1. TiAlN2 (titanium aluminum nitride) (space group I41/amd), molybdenum at an interstitial site, chemically ordered alloy: PBEsol on r2SCAN geometries (remark: not checked against measurements; it pushes an atom of Al off its site) solution energy (against bulk Mo) 9.35 eV
2. OH-terminated amorphous Al2O3 (7.2 OH nm⁻²), reaction O-H* + HfCp2Me2 → O-Hf(C5H5)2Me* + CH4 (HfCp2Me2 = bis(cyclopentadienyl)dimethylhafnium), 1.11 nm² supercell: ωB97M-V//r2SCAN+rVV10 (remark: r2SCAN+rVV10 missed its lab check on barriers; includes a surface proton's move; one patch of a glass that a learned potential made; the slab has a lower form) activation barrier (from the adsorbed state) 0.43 eV
3. gas-phase conversion of WCl5 to W(SiHCl2)Cl4 via silylation by SiH2Cl2 with release of HCl: PBE0-D3(BJ)//ωB97X-D3(BJ) (remark: not checked against measurements; strong spin-orbit coupling is left out) activation enthalpy at 298 K (from separated reactants, doublet path) 105.2 kJ/mol
4. Ta-terminated (111) interface of NaCl-structure TaN with (111)-oriented FCC Ir, stack order bottom → top, 3:4 coincidence-lattice match, strained by at most 0.5%, twist angle 30° between consecutive crystals' close-packed rows: PBEsol + Landauer transport (remark: the same calculation in r2SCAN missed its lab check on sharp joins of pure metals; an idealized interface) specific resistance 0.919 fΩ m², mean electron reflection probability (incident from the lower TaN) 59.8 %, mean electron reflection probability (incident from the upper Ir) 64.5 %, Landauer conductance per area 0.6763 ×10¹⁵ S/m²
5. *Mo(NH2)F6 → *Mo(HF)(NH)F5 on β-Mo2N(001) (Mo/N termination): rev-vdW-DF2 (remark: this method missed its lab check; only an estimate, as no saddle converged) activation barrier from the adsorbed reactant 1.14 eV
6. Sc–O bond cleavage in Sc(OH)2(H2O)-OSc(OH)2(H2O) (a cluster model of Sc2O3) by HF together with H3O⁺ in aqueous solution, 3 extra explicit H2O, [preassociated etchant] = 1 M, via initial coordination of the entering group to the metal: r2SCAN-D4/SMD//B3LYP-D4 (remark: this method missed its lab check; the metal has fewer neighbors than in many solids, so may react far more easily than its film; the metal may hold too few waters; ωB97M-V's barriers on metals are below measured ones; forms with a further bridge, which can be much lower, were left out) Gibbs energy barrier at 25 °C (largest rise from the reactants or any minimum reached first) 50.8 kJ/mol, log10 of the Eyring rate per bond in s⁻¹ (25 °C, 1 mol/L of preassociated etchant) 3.9
7. monoclinic HfO2, substitutional yttrium on the hafnium site, net spin moment: 1 μB for charge 0, 0 μB for charge -1: HSE06 (remark: the same atoms are lower as another defect; such energies were too low in their lab check) vertical emission energy if radiative (electron capture at charge 0) 3.96 eV
8. ferroelectric orthorhombic ZrO2, substitutional carbon on the oxygen site, at the 4a Wyckoff position, nearest neighbours 3 Zr + 1 O, d_avg = 2.23 Å, Δμi = 0 for all exchanged species, referenced to the pure elements: rev-vdW-DF2 with HSE06 band edges (remark: not checked against measurements) formation energy with Fermi level in mid gap 8.42 eV, most stable charge with Fermi level in mid gap 2 e
9. HfO2 + 6.25 at.% Ti (cation basis), orthorhombic Pbca, antipolar, no applied stress, one SQS realization with cell contents Hf30Ti2O64: LDA (remark: not checked against measurements) energy relative to the polar Pca21 phase -17.0 meV per formula unit
10. gas-phase dissociation HfCp(OMe)3⁺ → HfCp(OMe)2⁺ + OCH3: ωB97M-V//ωB97X-D3(BJ) (remark: not checked against measurements) dissociation energy at 0 K 2.37 eV
11. Cu (space group Fm-3m), chlorine at a substitutional site: RPBE (remark: not checked against measurements) formation energy relative to that of Cl's most stable site 0.00 eV
12. AlF2I/NiAl(110) with mixed Al/Ni termination: RPBE//rev-vdW-DF2 (remark: the same calculation in rev-vdW-DF2 missed its lab check; a bond is so stretched that an adsorbate may be little more than its pieces) adsorption energy (negative if bound) -1.09 eV, formation energy (against Al(s), HF(g), HI(g) and H2(g)) -4.33 eV